* ordered Mg3In0.75Ga0.25 (space group P4/mmm), neutral antisite indium on the magnesium sublattice (InMg) (site 5 of 5), 32-atom cell: DFT (PBEsol) DOS within ~0.4 eV of EF 0.405 states/eV per atom
* Sn4Si4C3Ge5 (space group P1), antimony atom occupying a silicon lattice site (SbSi) (site 1 of 4), 1 in 8: r²SCAN+SOC DOS within ~0.4 eV of EF 0.092 states/eV per atom
* AgCu8In3 (space group P3m1), neutral vacant copper site (VCu) (site 2 of 4), 36-atom cell: r²SCAN+D4 DOS within ~0.4 eV of EF 0.304 states/eV per atom
* CaCo3B2 (space group P6/mmm): r²SCAN+rVV10 DOS within ~0.4 eV of EF 0.370 states/eV per atom